DFT results

- Hg2Tl4SeO [P2/m]: MS0 calculated band gap 0.00 eV
- CuGaSi₂O₆ [R3], neutral Ga(Cu), 40-atom cell: PBEsol+D3(BJ) calculated maximum gap around the Fermi energy 0.774 eV, calculated HOMO-LUMO gap 0.579 eV
- Al2BP2As [I-4m2], (100) surface, 3.6 Å film: PET-OMAD-S+D3(BJ) (machine-learned potential) γ_surf 0.97 J m⁻²
- Cd₂Si₂PAs₃ [C2]: r²SCAN+rVV10 calculated maximum gap around the Fermi energy 1.357 eV, calculated HOMO-LUMO gap 1.357 eV
- V₂HfTa₂C₅ [R3m], N(C) (next to 3 Hf and 3 Ta), 1 in 20: PET-MAD-S 1.6 (machine-learned potential) ΔE_sub -1.51 eV
- CoCu₆Al [R3̄m], (112̄0) face, 4.0 Å film: HISS net magnetic moment μ 0.22 Bohr magnetons per atom
- α-YSF [P4/nmm], (100) face, 14.9 Å film: DFT-HSE06 calculated minimum direct band gap 2.624 eV
- Sn4SSe7, Sb substituting for Se (site 7 of 7) in a sheet, 1 in 21: DFT-r2SCAN a 3.795 Å, lattice parameter b 13.29 Å, vertical height h between the lowest and highest atoms 3.584 Å, average nearest-neighbor distance at the 3-coordinate dopant site 2.924 Å, areal strain based on area per atom 0.034 %
- SrNiS₃ [P6₃/mmc]: DFT-r2SCAN calculated band gap 0.00 eV
- InGa₃Te₃S [P3m1], neutral In(S), 32-atom cell: DFT-r2SCAN (remark: doubtful: the moment doesn't fit the electron count, so bands are partly filled on this k-mesh) net spin magnetisation per cell 0.778 μ_B, maximum local spin moment 0.130 μ_B
- Hf₂CoAu [P2₁/m], (010) face, 8.3 Å film: DFT (LDA) (remark: doubtful: it includes the strain energy of another functional's geometry) γ_surf 2.40 J m⁻²
- NiIn₂Te₄ [I4̄], Fe(Ni), 1 in 5: PET-OMat-S (machine-learned potential) ΔE_sub 0.18 eV
- Hf₂TiN₃ [P2₁/m], (100) face, 16.2 Å film: PET-OMAD-S (machine-learned potential) γ_surf 2.79 J m⁻²
- Mn₂RuC₆N₆ [P3̄1m], neutral Va(Mn), 30-atom cell, from the pure elements: r²SCAN+rVV10 (remark: doubtful: it includes the strain energy of another functional's geometry) defect formation energy 3.93 eV
- HgZn₂SeTe₂ [P1], neutral Hgᵢ, 24-atom cell, from the pure elements: DFT (LDA) defect formation energy 1.80 eV
- Y3Ge2 [P4/mbm], (100) surface, 7.5 Å film: DFT-r2SCAN calculated band gap 0.00 eV
- CeIrSb [Pnma]: vdW-DF-cx (remark: doubtful: it includes the strain energy of another functional's geometry) enthalpy of formation -0.85 eV atom⁻¹
- Au2Pd3Sn2 [C2/m], (001) surface, 6.5 Å film: DFT-HSE06 E_vac − EF 4.43 eV
- ordered CdS₀.₅Se₀.₅ [P1̄], neutral Va(Cd) (next to 2 S and 4 Se), 36-atom cell, from the pure elements: DFT-r2SCAN defect formation energy 2.66 eV
- Mn₃Ga₂Al₂ [C2/m], (100) face, 4.0 Å film: DFT-HSE06 net magnetic moment μ 1.80 Bohr magnetons per atom
- Zr₃TaWC₅ [R3m], Hf(Zr) (site 3 of 3), 1 in 12: r²SCAN+SOC DOS within ~0.4 eV of EF 0.208 states/eV per atom
- Bi₂OS₂ [Cmme], Sb(S) (4-fold site), 1 in 12: EV93 (remark: doubtful: the moment doesn't fit the electron count, so bands are partly filled on this k-mesh) net spin magnetisation per cell 0.503 μ_B, maximum local spin moment 0.129 μ_B
- PtAgCu5Al [R3m], Pb substituting for Ag, 1 in 4: r²SCAN-L (remark: doubtful: it includes the strain energy of another functional's geometry) ΔE_sub 0.63 eV
- SrAu₂Cu [R3̄m]: BEEF-vdW DOS within ~0.4 eV of EF 0.285 states/eV per atom